DFT results

r2SCAN+D4 run on AlSiS (space group R3̄m, No. 166) finished: shear modulus G = 26 GPa, tensile modulus = 64 GPa